DFT results

Within MACE-MPA-0 (machine-learned potential), a free-standing 2D crystal of PbSe (under an in-plane biaxial strain of +2.4%) is found to have an E_strain of 11.21 meV/atom and a mean in-plane 2D stress (positive = tensile) of 1.435 N/m.
Cs3BrI2 (space group I4/mmm) (-0.75% biaxial strain in the (001) plane) was studied in SevenNet-l3i5 (machine-learned potential), where its E_strain equals 0.414 meV/atom and its mean in-plane normal stress in the tension-positive convention equals -0.158 GPa.
HfZrSe4 (space group P-3m1) (ε_biax = +1.5% in the (0001) plane) was studied in PBE+D3(BJ), where its E_strain equals 4.459 meV/atom and its mean in-plane normal stress in the tension-positive convention equals 1.952 GPa.
Within MACE-MPA-0 (machine-learned potential), Na3FeO4 (space group Pmn21) (ε_biax = +1.6% in the (001) plane) is found to have an E_strain of 1.481 meV/atom and a mean in-plane normal stress in the tension-positive convention of 1.092 GPa.
Within DFT-r2SCAN, a free-standing 2D crystal of ZrSnS4 (uniaxially strained in-plane by +2.4%, normal to a shortest lattice vector) is found to have an E_strain of 4.101 meV/atom and a uniaxial stress (tension positive) of 1.415 N/m.
cubic K2SiF6 (space group Fm-3m) (uniaxial [001] strain of +1.6%) was studied in BLYP, where its E_strain equals 0.373 meV/atom and its uniaxial stress (tension positive) equals 0.546 GPa.
Within PET-MAD-S 1.6 (machine-learned potential), HfSnO4 (space group Cmmm) (uniaxial [100] strain of +2%) is found to have an E_strain of 5.096 meV/atom and a uniaxial stress (tension positive) of 6.558 GPa.
Within PBE+D3(BJ), SnSSe (space group P2/m) (uniaxial [001] strain of +1%) is found to have an E_strain of 0.740 meV/atom and a uniaxial stress (tension positive) of 0.982 GPa.
LiAgSe (space group P4/nmm) (ε_biax = -1% in the (001) plane) was studied in DFT-PBE, where its E_strain equals 0.932 meV/atom and its mean in-plane normal stress in the tension-positive convention equals -0.815 GPa.
Within rSCAN, Au3PdCu4Sn4 (space group Amm2) (-2.25% uniaxial strain along [100]) (remark: doubtful) is found to have an E_strain of 4.398 meV/atom.
In4PAs2Sb (space group R3m) (ε_biax = +2% in the (0001) plane) was studied in GFN1-xTB (tight binding), where its E_strain equals 5.674 meV/atom and its mean in-plane normal stress in the tension-positive convention equals 1.565 GPa.
Zn6S5Se (space group P3m1) (ε_biax = -1% in the (0001) plane) was studied in SevenNet-l3i5 (machine-learned potential), where its E_strain equals 1.768 meV/atom and its mean in-plane normal stress in the tension-positive convention equals -1.379 GPa.